DFT results

bixbyite In2O3(111) hydroxylated to 3.4 bridging OH groups per nm², band of the antisymmetric Hf-Cl stretch of Cl bonded to Hf (mixed with the skeletal bend at In bonded to six O; the higher in wavenumber of 2 such; one mode per cell) at the reacting site after the step O-H* + HfCl4 → O-HfCl3* + HCl, cell area 1.8 nm² by rev-vdW-DF2 (remark: not checked against measurements; noisy force constants; the product may have lower forms; less sure, as it couples to atoms that were held) -> infrared intensity per cell for polarization perpendicular to the surface 0.0 km/mol
conversion of adsorbed Ru(CH2CHCHCH2) and adsorbed oxygen into adsorbed Ru(CH2CHCHCH) and adsorbed OH on Ru(0001) by r²SCAN+rVV10//rev-vdW-DF2 (remark: the same calculation in rev-vdW-DF2 missed its lab check) -> E_a relative to separately adsorbed reactants 1.64 eV
3C-SiC [F-43m], B–vacancy defect pair (B_C–V_C), lowest-energy configuration for each charge state by DD-r²SCAN (remark: not checked against measurements) -> charge-state -1 relaxation volume, Fermi level pinned to the valence band edge 2.9 Å³, relaxation volume in charge state -1 with the Fermi level at the conduction band minimum 3.2 Å³, lower bound over defect orientations of the formation energy change per unit tensile biaxial strain in the (001) plane, charge -1, Fermi level at VBM -199 meV/%, max. slope of formation energy vs. (001) biaxial tensile strain across orientational variants of the defect, q = -1, E_F = VBM 230 meV/%, lowest slope of formation energy vs. tensile strain among defect orientations, uniaxial stress along [110], charge -1, Fermi level at the valence band maximum -115 meV/%, max ∂E_form/∂ε for [110] uniaxial stress, tension positive, maximum taken over orientations, charge state q = -1, ε_F = VBM 133 meV/%
the gas-phase dissociative ionization e⁻ + GeMe3(SiH3) → GeMe3 + SiH3⁺ + 2 e⁻ by r²SCAN-D4//ωB97X-D3(BJ) (remark: not checked against measurements) -> thermodynamic threshold (T = 0 K) 11.30 eV
low-density a-InGaZnO4 (ρ = 4.75 g/cm³), O vacancy (charge +2) by r²SCAN (remark: not checked against measurements; a learned potential made the glass; without the cell's charged background, about 0.2 eV higher per unit of positive charge; with the core hole its sign may differ; some sites aren't minima in HSE06; some sites include a lasting rearrangement of the glass) -> initial-state O 1s binding energy shift (averaged over O atoms within 4 Å of the defect, relative to the same atoms in the defect-free structure, mean of 31 sites) 0.28 eV, lowest of 31 per-site averages of the initial-state O 1s XPS binding energy shift for oxygen within 4 Å of the defect, with respect to the same atoms in its absence -0.05 eV, O 1s core-level shift ΔE_B in the initial-state approximation, averaged over all O within 4 Å of the defect and referenced to those atoms without the defect (highest value among 31 sites) 0.68 eV
polar orthorhombic (Pca21) HfO2 with Ce on 6.25% of the cation sites, (001) film at +1% biaxial strain, one quasi-random Hf30Ce2O64 cell by r²SCAN+rVV10 -> Q_Bader(Ce), mean 2.42 e, Q_Bader(Hf), mean 2.73 e, Q_Bader(O), mean -1.36 e
reaction Si2Cl6* → 2 SiCl3* on Si-terminated C49-TiSi2(021) (axes a < c < b) by RPBE//rev-vdW-DF2 (remark: only an estimate, as no saddle converged; further bonds break past the saddle) -> apparent activation barrier, referenced to the gas-phase reactant 1.75 eV
surface step SiH2OC(CH3)(CHC(CH3)(O))* → SiHOC(CH3)(CHC(CH3)(O))* + H* on the Co/Si-terminated CoSi2(110) surface by harmonic transition-state theory on r²SCAN+rVV10//rev-vdW-DF2 (remark: the same calculation in rev-vdW-DF2 missed its lab check on barriers) -> log10(k_f/s⁻¹) at 200 °C 12.1, log10(k_f/s⁻¹) at 300 °C 12.4, log10(k_f/s⁻¹) at 400 °C 12.6, log10 k_b (s⁻¹ per site, unit coverages) at 300 °C 13.1
amorphous SiO2 with a surface OH concentration of 4.1 per nm², reaction O-H* + O-HfI3* → (O)2HfI2* + HI (later ligand exchange; following O-H* + HfI4 → O-HfI3* + HI; the grafted Hf is bonded to one O and one OH of the surface), 1.45 nm² surface cell by rev-vdW-DF2//r²SCAN+rVV10 (remark: r2SCAN+rVV10 missed its lab check on barriers; one patch of a glass that a learned potential made) -> activation barrier 0.53 eV, reverse barrier from the adsorbed products 0.33 eV, overall barrier height, largest energy difference between any state and a later, higher one, counting desorption 0.57 eV
gas-phase dissociative electron attachment e⁻ + Mo(allyl)(CO)2 → Mo(CO)2⁻ + allyl by PBE0-D3(BJ)//ωB97X-D3(BJ) (remark: not checked against measurements; a ground state's spin is unsure) -> thermodynamic threshold (T = 0 K) 1.65 eV
the aqueous cleavage of the Sn-O bond of Sn(OH)3-OSn(OH)2CH3 (a cluster model of a tin-oxo resist) by HF, 3 further explicit waters, etchant at 1 mol/L, a path on which the metal first binds the new group by ωB97M-V/SMD//B3LYP-D4 (remark: this method missed its lab check; includes the metal's uptake of water; the metal may hold too few waters; forms with a further bridge, which can be much lower, were left out) -> complexation free energy at 25 °C (reactant complex minus separated reactants) -18.0 kJ/mol, activation free energy from the separated reactants to the first transition state (Sn–F bond formation) at 25 °C -4.4 kJ/mol, free energy of intermediate 1 (bond not yet cleaved, new ligand other than water bound to the metal) at 25 °C with respect to the separated reactants -66.6 kJ/mol, ΔG of TS2 vs. separated reactants (H transfer, 25 °C) -35.1 kJ/mol, G_rel of intermediate 2 after coordination of a new non-water ligand to the metal and before bond cleavage (25 °C, reference: separated reactants) -76.4 kJ/mol, relative Gibbs energy of the post-reaction complex (25 °C, separated reactants as zero) -38.3 kJ/mol
polar orthorhombic (Pca21) ZrO2 with Ba on 3.12% of the cation sites and compensating vacancies on 1.56% of the O sites, stress-free, one quasi-random Zr31BaO63 cell, uniform polarization reversal with the polar and spacer layers swapping roles by r²SCAN+rVV10 (remark: not checked against measurements) -> ΔE_sw (switching barrier) 51.9 meV per formula unit, energy of the switched state relative to the initial state, with the dopant sites unchanged 28.7 meV per formula unit, ½ΔP on switching, c-axis component 48.2 μC/cm²
clean Co(0001) surface, reaction Hf(NMe2)4 → C8H23HfN4* + H* (by C-H scission; Hf(NMe2)4 = tetrakis(dimethylamido)hafnium) at a full inhibitor layer of 3-hexyne (bound by hexyne → C6H9* + ½ H2; 3.4 per nm²), less one molecule per cell,, 1.47 nm² supercell by optB88-vdW//r²SCAN+rVV10 (remark: not checked against measurements) -> transition-state energy referenced to the reactants at infinite separation -0.07 eV, energy barrier with respect to the adsorbed state 0.97 eV, E(adsorbed products) − E(separated reactants) -0.49 eV
polar dissociation of an isolated FeF2(CO)2 molecule to FeF(CO)2⁺ and F⁻ by electron impact by r²SCAN-D4//ωB97X-D3(BJ) (remark: not checked against measurements) -> thermodynamic threshold (T = 0 K) 9.08 eV
zinc-blende GaAs [F-43m], Ir on the Ga site (Ir_Ga) by r²SCAN with HSE06 band edges -> lowest stable charge state -1 e
hydroxylated MgO(111), with 13.1 bridging OH per nm², surface O atom (bonded to 3 Mg, and to Mg of the adsorbate; 0.1 Å above the adsorbate-free surface's top heavy atom; one of 2 alike) beside the adsorbed product of the step O-H* + O-Mg(C5H5)* → (O)2Mg* + CpH (earlier: MgCp2 binds at O-H and loses Cp as CpH), coverage 1.09 per nm² by r²SCAN ΔSCF on r²SCAN+rVV10 geometries (remark: its lab check passed, but had no case like this; the product may have lower forms) -> O 1s binding energy (referenced to the vacuum level of the adsorbate-free surface, calibrated to one measured line) 531.66 eV, binding energy offset of the oxygen 1s photoemission peak from the substrate's own peak -0.57 eV, initial-state O 1s chemical shift referenced to the substrate signal -0.53 eV, O 1s XPS shift due to final-state effects, measured from the substrate's own peak -0.04 eV
aqueous oxidation of the Si-H bond of Si(SiH3)2F-H (a cluster model of silicon) by H2O2 with HF, 3 further explicit waters, etchant at 1 mol/L, its parts already together, an alternative to the lowest path found, multistep oxidation by LC-ωPBE-D3(BJ)/SMD//B3LYP-D4 (remark: this method missed its lab check) -> ΔG‡(25 °C, largest rise from reactants or any earlier minimum) 122.1 kJ/mol
Si(100)-(2×1), with one H on each dimer atom, band of the bend of CH bonded to two C and Ru (mixed with the C-C stretch of CH bonded to two C and Ru; the 3rd highest in wavenumber of 6 such; 2 modes per cell) at the reacting site after the step Si-H* + RuCp2 → Si-Ru(C5H5)* + CpH, 1.2 nm² cell by r²SCAN+rVV10 (remark: not checked against measurements; this method's intensities are noisy on Si and Ge, and weak ones by twofold or more; the product may have lower forms) -> infrared intensity per cell for polarization perpendicular to the surface 0.1 km/mol
an isolated pair of neutral Be and Br atoms, lowest electronic state found, head-on collision, by centre-of-mass energy by scalar-relativistic ωB97M-V (remark: not checked against measurements) -> r_min at 1000 eV 0.3262 Å, r_min at 3000 eV 0.1929 Å
bare Mo(110), reaction Ru(dmbd)(CO)3 → Ru(CO)3* + dmbd* (Ru(dmbd)(CO)3 = tricarbonyl(2,3-dimethylbutadiene)ruthenium), 1.12 nm² cell, gas at 10 Pa by transition-state theory on r²SCAN+rVV10 (remark: this method missed its lab check on sticking probabilities; from a constrained structure, not a true saddle; with estimated vibrations) -> Arrhenius E_a of the reaction from the adsorbed state at 250 °C 0.91 eV, log10(ν / s⁻¹) of the reaction out of the adsorbed state at 250 °C 12.9, log k (base 10, k in s⁻¹) for the surface reaction from the adsorbed state at 250 °C 4.2, base-10 logarithm of the reverse rate coefficient in s⁻¹ at 250 °C -1.7, log10 of the fraction of impinging molecules that react at 250 °C 0.0
amorphous multicomponent oxide with In, Ga and Zn cations in a mole ratio of 5:1:6, In atom (neighbours O at 2.04, 2.10, 2.13, 2.15 and 2.28 Å; nearest metal Zn at 2.91 Å; 2.52 Å from the defect) at interstitial H (charge 0; as H on metal; nearest metals Zn at 1.7 Å, In at 2.5 Å, Zn at 3.1 Å, In at 3.1 Å and In at 3.3 Å) by r²SCAN (remark: a learned potential made the glass; the structure isn't a minimum in HSE06; this form is never the stable one in HSE06) -> N_s↑ − N_s↓ in the atom's PAW sphere -0.003 electrons, α minus β p-electron population in the atom's PAW sphere 0.002 electrons, l = 2 spin population in the atom's PAW augmentation sphere 0.005 electrons
CH3NC(CH3)NCH2 adsorbed on Al/Ni-terminated NiAl(110) by rev-vdW-DF2 -> minimum bond length from adsorbed-species carbon to surface nickel 2.02 Å, minimum bond length from adsorbed-species nitrogen to surface aluminum 1.99 Å, minimum bond length from adsorbed-species nitrogen to surface nickel 2.08 Å, longest carbon-nitrogen bond length in the adsorbate 1.48 Å, adsorbate C–C bond length 1.49 Å
cyclo[C(CHC)CHCHCHCH] adsorbed on Rh(111) precovered with 4.0 CO per nm², 1.01 nm² cell by rev-vdW-DF2 -> net charge of the adsorbed species by Bader analysis -0.24 e, adsorption-induced work function change -0.96 eV, highest adsorbate normal-mode frequency (harmonic approximation) 3119 cm^-1
(Zn, Hf)-codoped w-AlN with Zn on 16.7% and Hf on 16.7% of cation sites, fully relaxed, single Al32Zn8Hf8N48 SQS, single domain by r²SCAN+rVV10 (remark: not checked against measurements) -> stiffness coefficient C11 321 GPa, stiffness coefficient C12 144 GPa, stiffness coefficient C13 124 GPa, stiffness coefficient C33 266 GPa, stiffness coefficient C44 95 GPa
V_O near the a-HfO2/a-InGa3Zn2O8 interface, 2.5 Å from interface 1 in a-InGa3Zn2O8, coordinated by 2 Ga and 1 In by HSE (remark: one site in one model; the glass itself may hold the carrier; includes a wider rearrangement of the stack; a lower structure may be missing; this method missed its lab check) -> +2/0 CTL referenced to the VBM of amorphous InGa3Zn2O8 2.78 eV, conduction band minimum of amorphous InGa3Zn2O8 minus the (+2/0) charge transition level 0.08 eV, +2/0 CTL referenced to the VBM of amorphous HfO2 2.29 eV, conduction band minimum of amorphous HfO2 minus the (+2/0) charge transition level 3.26 eV
Ga-substituted Si3Ge (P-4m2, 4.17% of the Si sublattice, dopant concentration 1.5×10²¹ cm⁻³), ordered alloy, periodic array of neutral dopants, site beside 2 Si and 2 Ge, at the undoped r2SCAN lattice, site symmetry mm2, no spin-orbit coupling by LAK on r²SCAN geometries (remark: not checked against measurements; another form is close in energy, and other methods may prefer it) -> VBM position above E_F 0.390 eV, E_C − E_F 1.211 eV
the reaction Ta((CH3)3CN)(N(CH3)2)2(NH2)* + H* → Ta((CH3)3CN)(N(CH3)2)(NH2)* + HN(CH3)2* on N-terminated ε-TaN(10-11) by harmonic transition-state theory on rev-vdW-DF2 (remark: this method missed its lab check on barriers; a lower minimum lies just before the saddle) -> log10 of the forward rate coefficient in s⁻¹ per surface site at 200 °C, for unit coverages of the reactants -1.7, log10 of the forward rate coefficient in s⁻¹ per surface site at 300 °C, for unit coverages of the reactants 1.3, log10 of the forward rate coefficient in s⁻¹ per surface site at 400 °C, for unit coverages of the reactants 3.3
the reaction Ir(cyclo[CH2CH2CHCHCH2CHCHCH])* → Ir* + cyclo[CH2CH2CHCHCH2CHCHCH]* on Al/Ir-terminated IrAl(110) by r²SCAN+rVV10//rev-vdW-DF2 (remark: this method puts whole depositions too far uphill) -> energy of reaction with all species adsorbed separately 1.11 eV
cleavage of the (CH3)2CN–H bond in gas-phase NiPr, parent molecule: isopropylnitrene by B2GP-PLYP-D3(BJ)//ωB97X-D3(BJ) (remark: not checked against measurements) -> bond dissociation energy (BDE) at 0 K 1.11 eV
amorphous multicomponent oxide with In, Ga and Zn cations in a mole ratio of 1:2:1, O atom (bonded to 2 Ga and 1 Zn at 1.84 to 2.06 Å), melt-quench model no. 2, without defects by r²SCAN with semicore states (remark: such values missed their lab check; a learned potential made the glass) -> ¹⁷O NMR quadrupolar coupling parameter C_Q 4.39 MHz
(OH + H)/Ge(100)-(2×1) (one pair per dimer, all OH on one side of the row), surface Ge atom (bonded to H and 3 Ge; 1.6 Å below the surface's top heavy atom; one of 4 alike) by r²SCAN ΔSCF on r²SCAN+rVV10 geometries (remark: a 3p hole stands in for the 3d one) -> Ge 3d5/2 XPS binding energy on the vacuum scale with single-line experimental calibration 33.93 eV, binding energy offset of the germanium 3d5/2 photoemission peak from the substrate's own peak 0.09 eV, initial-state Ge 3d5/2 chemical shift referenced to the substrate signal -0.06 eV, Ge 3d5/2 XPS shift due to final-state effects, measured from the substrate's own peak 0.15 eV
dmap adsorbed on Ni(111), dmap: 1-dimethylamino-2-propoxide by rev-vdW-DF2 -> net charge of the adsorbed species by Bader analysis -0.46 e, ΔΦ (after minus before adsorption) at one adsorbate per 0.85 nm² -1.69 eV, highest adsorbate normal-mode frequency (harmonic approximation) 3016 cm^-1